- Pt in place of one Ir atom 2.2 Å below the stepped Ir(211) surface: rev-vdW-DF2 (remark: this method missed its lab check on pure metals) substitutional formation energy E$_{form}$ (Pt supplied by solid platinum, Ir removed to solid iridium) 0.19 eV, seg. energy (ref. like site at depth 4.6 Å, negative favors this site) -0.07 eV
- gas-phase reaction Al(CH3CH(CH2)CH3)I2 → Al(CH3)I2 + CH3CHCH2: optB88-vdW//PBE0-D3(BJ) (remark: the same calculation in ωB97M-V missed its lab check on main-group barriers) activation enthalpy at 298 K (one step) 135.3 kJ/mol
- GaMe3 adsorbed on bare amorphous InGaZnO4, molecular adsorbate, areal density 0.86 nm⁻²: HSE06-D3//r2SCAN+rVV10 (remark: not checked against measurements; one small patch, and a learned potential made the glass; at best metastable, as a reacted form is lower in r2SCAN+rVV10) binding energy to the surface (negative if bound) -1.66 eV
- formation of the CH$_3$⁺/CF$_2$⁻ ion pair in electron collisions with free CH$_3$CF$_2$ molecules, parent molecule: 1,1-difluoroethyl radical: PBE0-D3(BJ)//ωB97X-D3(BJ) (remark: not checked against measurements) reaction threshold energy from thermochemistry at 0 K 12.48 eV
- a-SiCN:H (39 at.% H, Si$_{36}$N$_{22}$C$_{28}$H$_{54}$), reaction Si-H + HBr → Si-Br + H2 of one molecule with one Si-H bond, attack at Si bearing 1 H and 3 N, leaving H attached to 1 Si, one 1.47 Å bond chosen as representative: transition-state theory on r2SCAN+rVV10 (remark: not checked against measurements; the glass is a bond-switching model; no tunnelling or back reaction) log10 of the pre-exponential factor in s⁻¹ at 25 °C, including the zero-point contribution 12.8, log10 of the rate constant in s⁻¹ from the pre-reaction complex at 400 °C 2.0, log10 per-bond rate (s⁻¹, equilibrated with 1 bar of gas, 400 °C) -1.3, log10 of the pre-exponential factor in s⁻¹ at 400 °C, including the zero-point contribution 12.7, log10 of the rate constant in s⁻¹ from the pre-reaction complex at 900 °C 6.6, log10 per-bond rate (s⁻¹, equilibrated with 1 bar of gas, 900 °C) 1.9
- nitrogen at the Σ5 (001) twist grain boundary in body-centered cubic molybdenum, 0.99 nm² per solute atom: RPBE (remark: only its sign in r2SCAN was checked against measurements) free-surface minus interface segregation energy per solute atom (Rice-Wang, negative = embrittling), with the solute at its as-cleaved surface site -0.20 eV
- organosilicate glass (SiCOH) with two methyl groups to three Si (modelled as Si27C18O45H54), reaction Si-O + HBr → Si-Br + H-O of one molecule with one Si-O bond, lowest found in a search over such bonds: PBE0-D3(BJ) on r2SCAN+rVV10 geometries (remark: barely checked against measurements; the glass is a bond-switching model; probably about 0.2 eV too low, to judge by coupled cluster on molecules) transition-state energy relative to the gas-phase molecule and pristine glass 0.70 eV
- oxidation of the Si–Sn linkage in the SiGeSn model compound SiH$_2$(OH)–SnH$_3$ with AcOOH in H2O, 3 additional explicit water molecules, 1 M etchant, stepwise oxidation: r2SCAN-D4/SMD//B3LYP-D4 (remark: this method missed its lab check) activation free energy at 25 °C (largest rise from the reactants or any earlier minimum) 48.6 kJ/mol, log10(k$_{Eyring}$/s⁻¹) per bond at 25 °C with 1 mol/L etchant 4.3
- the gas-phase ion-pair formation e⁻ + AlCl3(NHMe2) → AlCl3⁻ + HNMe2⁺ + e⁻: ωB97M-V//ωB97X-D3(BJ) (remark: not checked against measurements) reaction threshold energy from thermochemistry at 0 K 8.81 eV
- β-Si3N4(0001) with 6.0 OH and 6.0 NH per nm², dichlorobis(cyclopentadienyl)hafnium adsorbed, 1.50 nm² cell: transition-state theory on HSE06-D3(BJ)//r2SCAN+rVV10 (remark: not checked against measurements; the slab has a lower form) Arrhenius activation energy E$_a$,des for desorption of the intact molecule, T = 250 °C 0.77 eV, log10 k$_{des}$ (k$_{des}$ in s⁻¹) for desorption of the intact molecule at 150 °C 8.5, log10 k$_{des}$ (k$_{des}$ in s⁻¹) for desorption of the intact molecule at 250 °C 10.3, log10 k$_{des}$ (k$_{des}$ in s⁻¹) for desorption of the intact molecule at 350 °C 11.5, log10 k$_{des}$ (k$_{des}$ in s⁻¹) for desorption of the intact molecule at 450 °C 12.3
- polar orthorhombic (Pca21) ZrO2 with Ba on 3.12% of the cation sites and compensating vacancies on 1.56% of the O sites, (001) film at -3% biaxial strain, one quasi-random Zr31BaO63 cell, uniform polarization reversal through the tetragonal structure: r2SCAN+rVV10 (remark: not checked against measurements; the reversed state isn't stable) E$_b$ to reach the tetragonal phase 45.5 meV per formula unit
- solid Sn(tBu)2(C5H4NSe)2 (C5H4NSe has SMILES [Se-]c1ccccn1), molecular crystal, space group C2, 1 formula unit per primitive cell: r2SCAN+rVV10//rev-vdW-DF2 (remark: the same calculation in rev-vdW-DF2 missed its lab check on differences between like compounds) E$_{sub}$ (no ZPE or thermal corrections) 149.9 kJ/mol, enthalpy change on sublimation at 298 K 146.7 kJ/mol
- m-hafnium dioxide, Si-N pair (Si$_{Hf}$–N$_{i}$), charge +1, C1 symmetry, local vibrational mode: the highest of 4: r2SCAN (remark: its lab check passed, but had no case like this) harmonic wavenumber shift Δν for ¹⁵N-for-¹⁴N substitution at the defect's nitrogen atom -18.0 1/cm, ²⁸Si→³⁰Si isotope shift of the harmonic frequency for the defect's Si atom -1.9 1/cm, harmonic wavenumber shift Δν for ¹⁸O-for-¹⁶O substitution at one oxygen atom 1.42 Å from the defect's nitrogen -16.6 1/cm
- tantalum disilicide [P6$_2$22], P dopant on a Si site (P$_{Si}$): PBEsol + defect scattering theory (remark: not checked against measurements) Tr(Δρ$_0$)/(3c) (c → 0) 4.30 μΩ cm per at.%
- amorphous multicomponent oxide with In, Ga and Zn cations in a mole ratio of 1:3:2, O atom (bonded to 1 In and 2 Ga; 2.73 Å from the defect) at an O vacancy holding two H (charge +2; as one H on metal and a hydroxyl; the missing O was bonded to 2 In, 1 Ga and 1 Zn; nearest metals Ga at 1.7 Å, In at 2.2 Å, Zn at 2.6 Å, In at 2.7 Å and Ga at 3.7 Å): r2SCAN (remark: such values missed their lab check; a learned potential made the glass) C_Q (e²qQ/h) of ¹⁷O 3.89 MHz, quadrupole asymmetry parameter η 0.59
- H$_2$O adsorbed on hydroxylated m-ZrO$_2$(-111), 4.5 bridging OH nm⁻², molecular adsorbate, areal density 0.75 nm⁻²: ωB97M-V//r2SCAN+rVV10 (remark: not checked against measurements; a bond of the surface opens) binding energy to the surface (negative if bound) -1.15 eV